Simulation summary

At the r²SCAN+D3 level, monoclinic magnesium wolframate (remark: the highest of several in any direction) shows a LO(Γ) frequency of 929 cm-1.

At the r²SCAN level, titanium(III) nitride (remark: the same as its TO mode, since it is a metal in this method) shows a LO(Γ) frequency of 523 cm-1.

At the HSE level, Nd2Zr2O7 [Fd-3m] (remark: the highest of several) shows a LO(Γ) frequency of 677 cm-1.

According to HSE06+D3, trippkeite (copper(II) metaarsenite) (remark: the highest of several in any direction) has a LO(Γ) frequency of 817 cm-1.

At the r²SCAN+D4 level, ZrS3 [P21/m] (remark: the highest of several in any direction) shows a LO(Γ) frequency of 541 cm-1.

According to r²SCANh, pyrope (Mg₃Al₂Si₃O₁₂) (remark: the highest of several) has a LO(Γ) frequency of 1072 cm-1.

At the PBE+D3 level, zircon-type ScPO4 [I41/amd] (remark: the highest of several in any direction) shows a LO(Γ) frequency of 1168 cm-1.

According to BLYP, dodecacalcium hepta-aluminate [I4̄] (remark: the highest of several in any direction) has a LO(Γ) frequency of 883 cm-1.